DFT results

Crystal	Space group	System	Theory	Remark	Result
C1 Mn1 N2 Th2	Immm	-	DFT (r2SCAN)	-	mass density 10.42 g/cm3; formation energy with respect to competing phases -6 meV atom⁻¹; atomisation energy per atom 6.58 eV/atom; DOS at EF 0.10 per eV per atom
Ni1 O2 Y1	C2/m	-	r2SCAN+U	-	atomic volume 15.4 Å^3/atom
Sr7Sc6TiO18	R-3	(02-21) surface	DFT (r2SCAN)	may be polar	E_surf 1.23 J/m²
P1 Rh1 S1(010) surface	Pca21	-	r2SCAN+rVV10	-	E_surf 1.16 J/m²